First-principles data

Crystal, Symmetry, Case, Functional, Remark, Result
(101) surface of α-cristobalite SiO2 with 4.9 Q³ silanols per nm², -, "reaction Zr-O-H* + LaCp3 → Zr-O-La(C5H5)2* + CpH (next cycle's ligand exchange; following O-H* + ZrCl4 → O-ZrCl3* + HCl and then O-ZrCl3* + H2O → O-ZrCl2(OH)* + HCl and then O-ZrCl2(OH)* + H2O → O-ZrCl(OH)2* + HCl and then O-ZrCl(OH)2* + H2O → O-Zr(OH)3* + HCl; the grafted Zr is bonded to one O and one OH of the surface), calculated in a cell of 1.63 square nanometers", rev-vdW-DF2//r²SCAN+rVV10, r2SCAN+rVV10 missed its lab check on barriers, "activation barrier (from the adsorbed state) 0.56 eV; transition-state energy (relative to the separated reactants) -0.76 eV; reverse barrier (from the adsorbed products) 0.56 eV; overall barrier (largest rise from any state to a later one, desorption included) 0.79 eV"
ZrC, Fm-3m, "in tension along [100], other stresses relaxed", DFT-r2SCAN, -, "transverse strain (perpendicular to the load and to [010], at 1% tensile strain) -0.2 %; transverse strain (perpendicular to the load and to [010], at 2.5% tensile strain) -0.5 %; transverse strain (perpendicular to the load and to [010], at 5% tensile strain) -0.9 %; transverse strain (perpendicular to the load and to [010], at 7.5% tensile strain) -1.2 %"
gas-phase dissociative ionization e⁻ + Hf(NHtBu)(OMe)3 → Hf(OMe)3⁺ + NHtBu + 2 e⁻, -, -, B2GP-PLYP-D3(BJ)//ωB97X-D3(BJ), not checked against measurements, thermochemical threshold energy at 0 K 10.28 eV
amorphous InGaZnO4, -, "O atom (bonded to 1 In and 2 Ga; 2.92 Å from the defect) at an O vacancy holding one H (charge -1; as H on metal; the missing O was bonded to 1 Ga and 3 Zn; nearest metals Zn at 1.6 Å, Zn at 1.8 Å, Ga at 1.9 Å, Zn at 2.0 Å and In at 3.4 Å)", HSE06 on r²SCAN geometries, "such values missed their lab check; a learned potential made the glass; metals trap two of the electrons, and in HSE06 such forms are almost never as stable as charge +1", quadrupole coupling C_Q of ¹⁷O 5.63 MHz
beta-silicon nitride, -, "Mg_{Si}–C_{N} pair, charge 0, spin 1/2, on the N site with 3 Si at a mean 1.73 Å, about C1 symmetry, nucleus: C with 1 N at 1.53 Å, 2 Si at 1.91 Å and 1 Mg at 2.27 Å, part of the defect and with the most spin", DFT-HSE06, -, isotropic ¹³C hyperfine coupling a 91.7 MHz; axial ¹³C hyperfine coupling b (A∥ = a + 2b) 67.6 MHz; net spin on the atom (in its Voronoi cell) 0.678 electrons; net s spin on the atom (in its PAW sphere) 0.026 electrons; net p spin on the atom (in its PAW sphere) 0.370 electrons
"amorphous multicomponent oxide with In, Ga and Zn cations in a mole ratio of 2:1:1", -, "O atom (bonded to 2 In and 1 Ga; 2.78 Å from the defect) at an O vacancy with one H 2.3 Å away (charge -1; as H on metal; the missing O was bonded to 1 In, 1 Ga and 1 Zn; the metals nearest to the vacant site are Ga at 1.6 Å, In at 1.8 Å, Zn at 2.6 Å, Zn at 2.9 Å and Ga at 3.4 Å)", DFT-r2SCAN, "such values missed their lab check; a learned potential made the glass; metals trap two of the electrons, and in HSE06 such forms are almost never as stable as charge +1", quadrupole coupling C_Q of ¹⁷O 4.27 MHz; field-gradient asymmetry η 0.24
Si on Ga's site with added H near the interface of Al2O3 on Al0.25Ga0.75N(0001), -, "Al2O3/Al0.25Ga0.75N interface 1, gallium-polar (0001) orientation of the Al0.25Ga0.75N, 3.4 Å into the Al0.25Ga0.75N", DFT-r2SCAN, one site in one model; the passivant doesn't stay bonded at the defect; not checked against measurements, passivation reaction energy (negative if exothermic) exchanging atoms with H2 molecules (Fermi level at mid-gap of Al0.25Ga0.75N) 1.32 eV
aluminum antimonide, F-43m, "Al PKA, primary knock-on atom with 4 bonds to Sb, initial kinetic energy 15.7 eV, directed along [1 1 0.17], 28° from head-on with a bonded neighbor, aimed 0.5 Å wide of the Al atom 4.3 Å ahead, one 144-atom simulation at 0 K", r²SCAN molecular dynamics, -, time of the highest potential energy 187.3 fs; distance of the struck atom from its site (at the highest potential energy) 5.60 Å; closest Al-Al approach in the cell 2.23 Å; closest Al-Sb approach in the cell 1.83 Å; closest Sb-Sb approach in the cell 2.66 Å
amorphous In-Ga oxide (In:Ga = 2:1), -, "O atom (bonded to 2 In and 1 Ga; 3.77 Å from the defect) at an O vacancy (charge 0; the missing O was bonded to 2 In and 2 Ga; nearest metals Ga at 1.6 Å, Ga at 1.7 Å, In at 2.6 Å, In at 2.8 Å and Ga at 3.4 Å)", HSE06 on r²SCAN geometries, such values missed their lab check; a learned potential made the glass; includes a lasting rearrangement of the glass, quadrupole coupling C_Q of ¹⁷O 5.33 MHz
O2 precursor or reactant on an unpassivated α-Al2O3(1-102) surface, -, "non-dissociative adsorption, θ = 0.82 nm⁻²", r²SCAN+rVV10, -, deformation energy of the surface 0.02 eV; deformation energy of the adsorbate 0.00 eV; interaction energy of the deformed adsorbate and surface -0.33 eV; nonlocal dispersion term of the adsorption energy -0.13 eV; zero-point energy change on adsorption 0.03 eV; highest harmonic wavenumber of the adsorbate 1605 cm-1
2H-aluminum nitride, -, "Si_{Al}–B_{Al} pair, 0 charge state, S = 1/2, symmetry close to C1", PBEsol on HSE06 geometries, -, net spin on all the Al atoms 0.30 electrons; net spin on all the B atoms 0.42 electrons; net spin on all the N atoms 0.28 electrons; net spin on all the Si atoms 0.00 electrons
hafnium silicate, I41/amd, As_{i}, r²SCAN with HSE06 band edges, a lower state may be missing; an unsure finite-size correction; the host's gap may be too narrow, transition level above valence band (+5/+3) 1.76 eV; transition level below conduction band (+5/+3) 5.49 eV; transition level above valence band (+3/+1) 3.55 eV; transition level below conduction band (+3/+1) 3.69 eV
yttrium, P63/mmc, mode I cleavage on (11-20), DFT-r2SCAN, "this method missed its lab check; a lower, probably false magnetic state was set aside; leaves out plastic flow and lattice trapping", Griffith mode-I fracture toughness (lowest over the crack front's directions) 0.381 MPa m^0.5; Griffith mode-I fracture toughness (highest over the crack front's directions) 0.384 MPa m^0.5
beta-gallium(III) oxide, C2/m, "Ge_{Ga}–Ca_{Ga} pair, charge +1, spin 1/2, on the Ga site with 4 O at a mean 1.84 Å and the Ga site with 6 O at a mean 2.00 Å, about C1 symmetry, nucleus: O with 3 Ga at 1.84 to 1.96 Å, 2.81 Å from the atom with the most spin", DFT-HSE06, -, principal ¹⁷O hyperfine value (smallest in size) -1.81 MHz; principal ¹⁷O hyperfine value (middle in size) -2.05 MHz; principal ¹⁷O hyperfine value (largest in size) -30.9 MHz; core-polarization part of the isotropic ¹⁷O hyperfine coupling 7.97 MHz
sinoite (disilicon dinitride oxide), -, "Sc_{Si}, lowest formation energy configuration for each q", DFT-HSE06, the supercell may bias an open shell's anisotropy; not checked against measurements, "change in formation energy at a hydrostatic volume change of -1.5% (charge +1, Fermi level at the valence band top) 120 meV; change in formation energy at a hydrostatic volume change of +1.5% (charge +1, Fermi level at the valence band top) -151 meV; change in formation energy at -2% biaxial strain in the (001) plane (charge +1, Fermi level at the valence band top) 184 meV; change in formation energy at +2% biaxial strain in the (001) plane (charge +1, Fermi level at the valence band top) -448 meV; change in formation energy at -1% strain under uniaxial stress along [100] (charge +1, Fermi level at the valence band top) 98 meV; change in formation energy at +1% strain under uniaxial stress along [100] (charge +1, Fermi level at the valence band top) -115 meV"
cyclo[CH2CH2CH2CH2CH2CH2CHCH]* + * → cyclo[CH2CH2CH2CHCH2CH2CHCH]* + H* over Rh(100), -, -, RPBE//rev-vdW-DF2, not checked against measurements, reaction energy (each species adsorbed separately) 0.81 eV
subsurface interstitial O under the Co/Si-terminated CoSi2(110) surface, -, "1.2 O atoms/nm², most stable site 2.15 to 4.3 Å deep", BEEF-vdW on rescaled rev-vdW-DF2 geometries, the same calculation in rev-vdW-DF2 missed its lab check on pure metals, "absorption energy (O taken from gaseous H2O minus H2, negative if exothermic) 1.34 eV; energy relative to O on the surface 2.54 eV"
amorphous Al2O3 on (-201) β-Ga2O3, -, O atom (bonded to 3 Al at 1.74 to 1.99 Å; 2.0 Å from the defect's centre; 4.1 Å into the amorphous Al2O3 from the interface) at an O vacancy (charge +2; 2.6 Å into the amorphous Al2O3 from the interface) in a stack, r²SCAN ΔSCF on HSE06 geometries, atoms' shifts narrowly missed their lab check; one small model of the interface; the glass has partly ordered; includes a wider rearrangement of the stack; includes this model's interface dipole, core-level O 1s binding-energy shift (relative to the mean line inside the β-Ga2O3 without the defect) 0.82 eV
monoclinic zirconium dioxide, P21/c, "Si_{Zr}–C_{O} pair, charge +1, spin 1/2, on the O site with 4 Zr at a mean 2.21 Å, about C1 symmetry, nucleus: O with 3 Zr at 2.07 to 2.14 Å, 2.74 Å from the atom with the most spin", r²SCAN on HSE06 geometries, this charge is never the stable one; in a test radical the isotropic part was over 25% off the all-electron value, isotropic ¹⁷O hyperfine coupling a -14.7 MHz; axial ¹⁷O hyperfine coupling b (A∥ = a + 2b) -3.55 MHz
"hydroxylated hexagonal La2O3(0001), with 10.0 OH per nm²", -, "surface O atom (bonded to 2 La, and to C of the adsorbate; accepting an H bond from O; level with the adsorbate-free surface's top heavy atom) beside intact adsorbed hexafluoroacetylacetone (enol), coverage 0.83 per nm²", r²SCAN ΔSCF on r²SCAN+rVV10 geometries, "its lab check passed, but had no case like this; one of several forms of this termination; the surface is metastable, as it has a lower form; the substrate's O line converged slowly; a bond of the surface opens; a little less sure, as it converged slowly", core-level O 1s binding-energy shift (relative to the substrate's own line) 2.46 eV; final-state (screening) part of the O 1s shift (relative to the substrate's own line) 1.06 eV
"HF2⁻(aq) cleavage of the Si-C linkage of SiF3-CH=CH2, a cluster representing a low-k film as made or after plasma", -, "3 additional explicit water molecules, 1 M etchant, associative mechanism", LC-ωPBE-D3(BJ)/SMD//B3LYP-D4, this method missed its lab check; the change with temperature is unreliable, "log10 of the Eyring rate per bond in s⁻¹ (80 °C, 1 mol/L of etchant) -1.4"
Ru2Al3, I4/mmm, "Bi diffusion via vacancies, occupying the Al lattice site, associated with a missing Al atom", DFT-r2SCAN, -, Bader charge of Bi (in the lowest state) 0.28 e; magnetic moment of Bi (in the lowest state) 0 μB; relaxation volume (in the lowest state) 4.2 Å³; shortest Bi-Ru distance (in the lowest state) 2.64 Å; shortest Bi-Al distance (in the lowest state) 2.99 Å
clean NiSi(010) surface (indexed in Pnma with b as the shortest axis), -, "reacted SF4 (split into F2S (on Ni) and 2 × F (on Si)), θ = 0.89 nm⁻²", r²SCAN on r²SCAN+rVV10 geometries, "the thin slab distorts; the surface is metastable, as it has a lower form; other products may be lower", work function with the adsorbate 5.32 eV
amorphous In-Zn oxide (In:Zn = 2:1), -, "O atom (of a hydroxyl; neighbours In at 2.11 Å (which has 5 O), In at 2.28 Å (6 O); H at 0.994 Å; 0.99 Å from the defect) at interstitial H (charge +1; as a hydroxyl; nearest metals Zn at 2.5 Å, In at 2.6 Å, In at 2.6 Å, Zn at 2.7 Å and In at 2.8 Å), 1 eV broadening, energy scale calibrated to ZnO's measured peak", r²SCAN with a full core hole, such values missed their lab check; a learned potential made the glass, onset of the O K-edge absorption (where the cross-section reaches 0.25 Mb) 532.57 eV; centroid of the O K-edge absorption (over 528 to 548 eV) 539.20 eV; peak energy of the O K-edge absorption (1st of 2 peaks) 534.8 eV; peak energy of the O K-edge absorption (2nd of 2 peaks) 539.1 eV
"S adsorbed on clean W(110), coverage 1.2 nm⁻²", -, "reaction H2S(g) → S(surface) + H2(g), simulation cell with a 0.85 nm² cross-section parallel to the surface", r²SCAN+rVV10, this method missed its lab check, mean reaction energy (from zero up to this coverage) -3.28 eV
amorphous In-Ga-Zn oxide (In:Ga:Zn = 2:1:2), -, "Ga atom (bonded to 4 O; 3.57 Å from the defect) (the higher in coupling of 2 such) at an O vacancy (charge 0; the missing O was bonded to 2 In and 1 Zn; nearest metals In at 1.7 Å, In at 1.9 Å, Zn at 2.0 Å, Zn at 2.9 Å and Ga at 3.6 Å)", LAK on r²SCAN geometries, such values missed their lab check; a learned potential made the glass, quadrupole coupling C_Q of ⁷¹Ga 20.6 MHz
arsenic vacancy near the interface between Al2O3 and In-terminated InAs(001), -, "2.0 Å deep in InAs, measured from interface 1 (upper cation-terminated (001) face of InAs against Al2O3), 4 In neighbours", DFT-HSE06, one site in one model, "net spin moment (charge state -3) 0.00 μB; shortest distance across the vacancy, In-In (charge state -3) 2.94 Å"
an O vacancy near the interface of amorphous Al2O3 on amorphous SiO2, -, 1.2 Å into the amorphous Al2O3 from interface 1, DFT-r2SCAN, one site in one model; a metastable level in HSE06; the glass itself may hold the carrier; includes a wider rearrangement of the stack; an unsure charge correction; a lower structure may be missing; the same calculation in HSE06 missed its lab check, transition level above valence band of amorphous Al2O3 (+2/+1) 3.44 eV
amorphous In-Ga-O with In:Ga = 3:1, -, "In atom (with a share of the trapped electrons; neighbours O at 2.19, 2.24, 2.27, 2.58 and 2.64 Å; nearest metal In at 3.08 Å; 1.48 Å from the defect) at an O vacancy (charge 0; the missing O was bonded to 3 In and 1 Ga; nearest metals In at 1.5 Å, In at 2.4 Å, Ga at 2.5 Å, In at 2.6 Å and In at 2.8 Å)", HSE06 ΔSCF on r²SCAN geometries, not checked against measurements; a learned potential made the glass; it may ionize in a larger cell; includes a lasting rearrangement of the glass, core-level In 3d binding-energy shift (relative to its element's mean in the defect-free film) -0.74 eV
zincblende zinc selenide, -, "Ag_{Zn}, charge state -1", DFT-r2SCAN, -, Bader charge of Se (mean over 4 atoms 2.6 Å from the defect's centre) -0.76 e; Bader charge of Zn (mean over 11 atoms 4.0 Å from the defect's centre) 0.80 e
amorphous In-Zn-O with In:Zn = 5:1, -, "O atom (bonded to 1 In and 3 Zn; 3.67 Å from the defect) at interstitial H (charge -1; as H on metal; nearest metals In at 1.9 Å, In at 2.0 Å, In at 2.9 Å, Zn at 3.1 Å and Zn at 3.4 Å)", DFT-r2SCAN, such values missed their lab check; a learned potential made the glass; usually not the lowest form at this charge, quadrupole coupling C_Q of ¹⁷O 1.90 MHz; field-gradient asymmetry η 0.76
a-HfO2/a-InGaZn4O7 stack, -, In atom (bonded to 4 O at 2.15 to 2.28 Å; 1.9 Å from the defect's centre; 4.1 Å into the amorphous InGaZn4O7 from the interface) at an O vacancy (charge 0; 5.5 Å into the amorphous InGaZn4O7 from the interface) in a stack, PBEsol ΔSCF on HSE06 geometries, atoms' shifts narrowly missed their lab check; one small model of the interface, core-level In 3d binding-energy shift (relative to the mean line inside the amorphous InGaZn4O7 without the defect) -0.01 eV; initial-state part of the In 3d shift (relative to the mean line inside the amorphous InGaZn4O7 without the defect) 0.41 eV; final-state (screening) part of the In 3d shift (relative to the mean line inside the amorphous InGaZn4O7 without the defect) -0.42 eV